{"formula": "Nb5Sb4", "sg": "I4/m", "xc": "r²SCAN", "magnetic moment [μ_B/atom]": 0.00}